| formula | system | functional | remark | result |
|---|---|---|---|---|
| Si0.5Ge0.5(100)-(2×1) with one Cl per dimer atom | etch step (*Ge)2(*GeCl)SiCl + Cl(g) → (*Ge)(*GeCl)SiCl2 + *Ge• (Cl• breaking the Si-Ge back bond, from the Si side), site with one Si atom initially bonded to one Cl (2.04 Å) and three Ge (2.38, 2.39, 2.46 Å), 1.22 nm² surface cell | rev-vdW-DF2//r²SCAN+rVV10 | r2SCAN+rVV10 missed its lab check on barriers; one random arrangement of the alloy; semilocal DFT tends to lower or remove radicals' barriers; the saddle may be that of another motion; without the halogen atom's spin-orbit coupling | apparent activation barrier relative to the separated reactants -0.41 eV |
| silicon (amorphous, hydrogenated, 10 at.% H, cell formula H12Si108) | reaction Si-Si + H2S → Si-SH + H-Si of one molecule with one Si-Si bond, at one 2.45 Å bond picked for a low product, with the attacked Si bonded to 1 H and 3 Si, and the leaving Si to 4 Si at angles of 109°, 119° and 122° to the bond | PBE0-D3(BJ) on r²SCAN+rVV10 geometries | barely checked against measurements; a learned potential made the glass; other bonds change too; some cells of the glass have a lower form; probably about 0.2 eV too low, to judge by coupled cluster on molecules | transition-state energy relative to the gas-phase molecule and pristine glass 1.00 eV |
| (0001)-oriented beta-Si3N4 with surface concentrations of 6.0 OH/nm2 and 6.0 NH/nm2 | reaction O-H* + WF6 → O-WF5* + HF (first ligand exchange), 1.50 nm² supercell | HSE06-D3(BJ)//r²SCAN+rVV10 with a ωB97M-V cluster correction | r2SCAN+rVV10 missed its lab check on barriers; a lower path may exist | transition state energy ETS referenced to the non-interacting reactants 0.62 eV; reverse barrier height measured from the adsorbed product state 0.93 eV |
| amorphous SiOCN containing 11 atomic percent hydrogen (modeled as Si40O40N18C10H14) | reaction Si-C + HCl → Si-Cl + H-C of one molecule with one Si-C bond, one 1.88 Å bond chosen as representative, whose attacked Si has 2 O, 1 N and 1 C neighbours and whose leaving C has 4 Si neighbours at 105°, 111° and 122° to the bond | r²SCAN+rVV10 | barely checked against measurements; the glass is a bond-switching model; probably about 0.2 eV too low, to judge by coupled cluster on molecules; the highest of 2 saddles; a higher saddle may lie on the way | transition-state energy relative to the gas-phase molecule and pristine glass 1.73 eV; ETS − E(lowest state of the molecule beside the bond) 2.20 eV |
| InGaZnO4 in the amorphous state | reaction In-O + H2S → In-SH + H-O of one molecule with one In-O bond, one representative bond of length 2.19 Å between the attacked In (bound to 6 O) and the departing O (bound to 4 In, at 108°, 112° and 139° to the bond) | r²SCAN+rVV10 | barely checked against measurements; a learned potential made the glass; other bonds change too; probably about 0.2 eV too low, to judge by coupled cluster on molecules; the search is unsure in glasses with a metal; the attacked bond doesn't fully break | transition-state energy relative to the gas-phase molecule and pristine glass 2.62 eV; ETS − E(lowest state of the molecule beside the bond) 0.32 eV |
| SiO2 glass with six Si atoms per OH group (represented by Si36O75H6) | reaction Si-OH + H2S → Si-SH + H2O of one molecule with one Si-OH bond, at a 1.61 Å scissile bond chosen as representative, where the attacked silicon has 4 O ligands and the leaving oxygen binds 1 H and 1 Si at 120° to the bond | PBE0-D3(BJ) on r²SCAN+rVV10 geometries | barely checked against measurements; the glass is a bond-switching model; probably about 0.2 eV too low, to judge by coupled cluster on molecules | transition-state energy relative to the gas-phase molecule and pristine glass 1.57 eV; ETS − E(lowest state of the molecule beside the bond) 2.06 eV |
| In2O3 in the amorphous state | reaction In-O + NH3 → In-NH2 + H-O of one molecule with one In-O bond, one scissile bond of 2.1 Å picked for a low-energy TS, attacked In centre bearing 5 O, departing O bearing 4 In at 109°, 122° and 123° to the scissile bond | PBE0-D3(BJ) on r²SCAN+rVV10 geometries | barely checked against measurements; a learned potential made the glass; other bonds change too; probably about 0.2 eV too low, to judge by coupled cluster on molecules; the search is unsure in glasses with a metal; leaves out any barrier to the bond's final parting; includes a lasting rearrangement of the glass | transition-state energy relative to the gas-phase molecule and pristine glass 0.61 eV |
| amorphous silicon oxycarbide with 9% C and no H (modelled as Si42C10O64) | reaction Si-C + H2S → Si-SH + H-C of one molecule with one Si-C bond, at one 1.97 Å bond picked for a low product, with the attacked Si bonded to 3 O and 1 C, and the leaving C to 4 Si at angles of 100°, 110° and 111° to the bond | PBE0-D3(BJ) on r²SCAN+rVV10 geometries | barely checked against measurements; the glass is a bond-switching model; probably about 0.2 eV too low, to judge by coupled cluster on molecules; the highest of 2 saddles | transition-state energy relative to the gas-phase molecule and pristine glass 1.74 eV; ETS − E(lowest state of the molecule beside the bond) 2.22 eV |
| densified glassy SiO2 | reaction Si-O + H2 → Si-H + H-O of one molecule with one Si-O bond, one typical bond, r = 1.63 Å, θ(Si–O–Si) = 131°, nearest neighbors of attacked Si: 4 O, of leaving O: 2 Si | r²SCAN on r²SCAN+rVV10 geometries | barely checked against measurements; the glass is a bond-switching model; probably about 0.2 eV too low, to judge by coupled cluster on molecules; a higher saddle may lie on the way | transition-state energy relative to the gas-phase molecule and pristine glass 2.77 eV; ETS − E(lowest state of the molecule beside the bond) 2.70 eV |
| a-C:H network whose H atomic fraction is 36% (represented by C96H54) | reaction C-C + HBr → C-Br + H-C of one molecule with one C-C bond, at one typical 1.57 Å bond, attacked C bonded to 1 H and 3 C, leaving C bonded to 4 C at 98°, 104° and 121° to the bond | rev-vdW-DF2 on r²SCAN+rVV10 geometries | barely checked against measurements; the glass is a bond-switching model; probably about 0.2 eV too low, to judge by coupled cluster on molecules; the highest of 2 saddles; the product is barely a minimum | transition-state energy relative to the gas-phase molecule and pristine glass 4.05 eV; ETS − E(lowest state of the molecule beside the bond) 2.64 eV |
| ZnSnO3 in the amorphous state | reaction Zn-O + NH3 → Zn-NH2 + H-O of one molecule with one Zn-O bond, minimum from a search over such bonds | rev-vdW-DF2 on r²SCAN+rVV10 geometries | barely checked against measurements; a learned potential made the glass; probably about 0.2 eV too low, to judge by coupled cluster on molecules; the search is unsure in glasses with a metal; the energy may include a settling of the glass; a higher saddle may lie on the way | transition-state energy relative to the gas-phase molecule and pristine glass 1.11 eV |
| amorphous CaMgSi2O6 | reaction Ca-O + NH3 → Ca-NH2 + H-O of one molecule with one Ca-O bond, at one 2.41 Å bond picked as typical, with the attacked Ca bonded to 7 O, and the leaving O to 1 Si and 3 Ca at angles of 98°, 101° and 161° to the bond | rev-vdW-DF2 on r²SCAN+rVV10 geometries | barely checked against measurements; a learned potential made the glass; other bonds change too; probably about 0.2 eV too low, to judge by coupled cluster on molecules; the search is unsure in glasses with a metal; the attacked bond doesn't fully break; includes a lasting rearrangement of the glass | transition-state energy relative to the gas-phase molecule and pristine glass 1.49 eV |